First-principles data

* clean Ir(111) surface, surface Ir atom (bonded to 9 Ir, and to B of the adsorbate; 0.1 Å above the adsorbate-free surface's top heavy atom) beside reacted BMe3 (split into C2H6B (on Ir) and CH3 (on Ir)), 0.98 nm⁻² coverage: RPBE ΔSCF on r2SCAN+rVV10 geometries (remark: its lab check passed, but had no case like this; other products may be lower) Ir 4f7/2 core-level binding energy (CLBE, Fermi-level reference, aligned to one measured peak) 60.38 eV, Ir 4f7/2 BE shift from the substrate signal -0.43 eV